First-principles data

With r²SCAN, we obtain for intergranular diffusion of nitrogen along the Σ3(112)[1-10] symmetrical tilt boundary of bcc molybdenum (remark: this method missed its lab check) an activation energy including any defect formation (along [1-10]) of 1.66 eV, an activation energy including any defect formation (along [11-1]) of 1.79 eV, an activation energy in the easiest direction minus the bulk's of 0.87 eV and an activation energy in the easiest direction minus the bulk's, plus the segregation energy of -0.59 eV.

Calculations on C diffusion along the Σ3 (111)[1-10] symmetric tilt grain boundary in bcc Nb with GGA-PBEsol (remark: the same calculation in r2SCAN missed its lab check; a lower structure of the clean boundary exists) yield an activation energy including any defect formation (along [1-10]) of 1.28 eV, an activation energy including any defect formation (along [11-2]) of 1.33 eV, an activation energy in the easiest direction minus the bulk's of -0.16 eV and an activation energy in the easiest direction minus the bulk's, plus the segregation energy of -0.72 eV.

With r²SCAN, we obtain for As lattice diffusion in face-centred cubic Cu (remark: this method missed its lab check) an activation energy including any defect formation of 1.64 eV.

With GGA-PBEsol, we obtain for B diffusion along the Σ3 (111)[1-10] symmetric tilt grain boundary in bcc W (remark: the same calculation in r2SCAN missed its lab check) an activation energy including any defect formation (along [1-10]) of 2.57 eV, an activation energy including any defect formation (along [11-2]) of 2.57 eV, an activation energy in the easiest direction minus the bulk's of 0.96 eV and an activation energy in the easiest direction minus the bulk's, plus the segregation energy of -2.54 eV.

Calculations on Cu lattice diffusion in face-centred cubic Au with r²SCAN (remark: this method missed its lab check) yield an activation energy including any defect formation of 0.94 eV.

Calculations on host-atom diffusion in bulk Rh with r2SCAN+rVV10 (remark: the same calculation in r2SCAN missed its lab check) yield an activation energy including any defect formation of 3.94 eV.